Relaxed structures from a DFT study of an ordered monolayer of the phosphonic acid C11H26NO3P (R-PO(OH)2 → RPO3H* + ½ H2, R = 11-aminoundecyl) on bare Rh(111)

They can include metastable forms, forms that only their symmetry keeps from distorting, and reference structures, such as a clean host or a free molecule. Many lattices were held, and may come from another functional. Learned potentials proposed many of the starting structures, and made any amorphous part.

A slab (11 C, 25 H, 1 N, 3 O, 1 P and 20 Rh atoms), relaxed in rev-vdW-DF2 with the first 10 atoms held:
61
Lattice="-5.3571 -4.6394 0 4.0178 -2.3197 0 0 0 42" pbc="T T F"
Rh -1.339 -5.413 1
Rh -2.679 -3.093 1
Rh 0 -3.093 1
Rh 2.679 -3.093 1
Rh 1.339 -0.773 1
Rh -4.018 -3.866 3.187
Rh -1.339 -3.866 3.187
Rh 1.339 -3.866 3.187
Rh 0 -1.547 3.187
Rh 2.679 -1.547 3.187
Rh 1.33 -2.319 5.348
Rh -1.34 -6.95 5.35
Rh -2.667 -4.633 5.387
Rh -0.002 -4.641 5.372
Rh -1.343 -2.323 5.357
Rh -2.672 -3.095 7.543
Rh 0.016 -3.066 7.544
Rh 2.685 -3.079 7.488
Rh 1.336 -0.787 7.502
Rh -1.357 -5.442 7.6
O -2.658 -2.861 9.702
O -1.203 -5.559 9.801
O -0.176 -3.192 9.846
H -1.172 -2.929 9.913
P -0.003 -4.755 10.269
H 1.439 -2.949 11.717
C 0.16 -4.671 12.067
H -1.726 -2.024 12.374
H -0.789 -4.259 12.454
C 1.351 -3.768 12.453
H -3.764 -3.376 12.469
H 2.331 -1.375 13.261
C 1.241 -3.141 13.844
H 0.256 -2.642 13.937
H 3.336 -2.61 14.024
C 2.347 -2.112 14.089
H 1.262 -3.923 14.629
H -2.127 -4.206 14.794
C 2.231 -1.377 15.424
H -1.048 -5.408 15.517
H 1.231 -0.906 15.496
C -2.051 -4.946 15.617
H -1.171 -2.398 16.286
H 2.279 -2.107 16.255
C -2.14 -4.217 16.96
H -0.075 -3.572 17.026
H -3.149 -3.772 17.071
C -1.083 -3.123 17.12
H -2.021 -4.947 17.784
H -0.256 -0.54 17.752
C -1.18 -2.375 18.451
H 0.874 -1.688 18.479
H -2.196 -1.945 18.556
C -0.142 -1.26 18.583
H -1.062 -3.1 19.28
H -3.714 -4.298 19.673
N -0.648 -6.31 19.896
C -0.229 -0.5 19.901
H 2.761 -2.43 20.033
H -0.053 -1.211 20.737
H -0.608 -5.864 20.815

A slab (11 C, 25 H, 1 N, 3 O, 1 P and 20 Rh atoms), relaxed in rev-vdW-DF2 with the first 10 atoms held:
61
Lattice="-5.3571 -4.6394 0 4.0178 -2.3197 0 0 0 42" pbc="T T F"
Rh -1.339 -5.413 1
Rh -2.679 -3.093 1
Rh 0 -3.093 1
Rh 2.679 -3.093 1
Rh 1.339 -0.773 1
Rh -4.018 -3.866 3.187
Rh -1.339 -3.866 3.187
Rh 1.339 -3.866 3.187
Rh 0 -1.547 3.187
Rh 2.679 -1.547 3.187
Rh 1.335 -2.315 5.34
Rh -1.341 -6.952 5.355
Rh -2.672 -4.63 5.391
Rh -0.004 -4.645 5.371
Rh -1.345 -2.325 5.355
Rh 0.005 -3.074 7.504
Rh 2.675 -3.096 7.502
Rh 1.327 -0.801 7.516
Rh -1.353 -5.432 7.579
Rh -2.672 -3.077 7.576
O -1.311 -5.571 9.715
O -2.773 -2.787 9.661
H -2.746 -5.28 10.296
P -3.95 -3.446 10.392
O -3.694 -5.007 10.565
H -0.93 -3.173 11.33
H 0.804 -3.097 11.626
C -0.065 -5.046 12.036
C -0.139 -3.511 12.025
H -0.971 -5.482 12.495
H -3.221 -3.078 12.632
H 2.795 -3.374 12.815
H 0.512 -1.028 13.149
C -0.404 -2.966 13.429
C -0.45 -1.44 13.51
H -1.359 -3.381 13.809
H 0.376 -3.341 14.122
H -2.834 -5.954 14.375
H -1.105 -5.98 14.751
C -0.734 -0.945 14.93
C -2.085 -6.383 15.071
H 2.312 -3.671 15.271
H 0.023 -1.367 15.621
H -3.126 -3.948 15.938
H -1.393 -3.987 16.282
C -2.38 -5.901 16.492
C -2.371 -4.378 16.625
H 1.996 -1.656 16.82
H -1.628 -6.334 17.183
H 0.613 -4.248 17.471
H -1.656 -1.974 17.785
C -2.639 -3.878 18.045
C -2.633 -2.352 18.141
H -3.613 -4.272 18.397
H -1.871 -4.292 18.726
H 1.968 -2.295 19.205
C 1.149 -4.15 19.553
N 1.084 -2.679 19.551
H 0.183 -4.53 19.934
H -2.076 -2.236 20.217
H 0.966 -2.322 20.503
